Rh3NiGa2 (space group P-3m1)
functional: PBEsol
remark: doubtful: two programs disagree under PBEsol
near-EF spin polarization: -22.15 %